Computed values

Hf3Zr2In3 (Immm), on the lattice of Hf3Ti2In3; MACE-MPA-0 (machine-learned potential); modulus of rigidity (Hill average): 54.36 GPa; Young's modulus (Voigt–Reuss–Hill average): 145.1 GPa; Poisson's ratio from the Hill-averaged bulk and shear moduli: 0.335; longitudinal sound speed in the polycrystalline material: 4.528 km s⁻¹; transverse elastic wave velocity in the polycrystal: 2.257 km s⁻¹; Debye temperature derived from elastic moduli: 274.8 K
ordered PbZnS1.75Se0.25 (P3m1), with the lattice vectors of Pb4Cd4S7Se; HSE06; calculated bandgap: 1.20 eV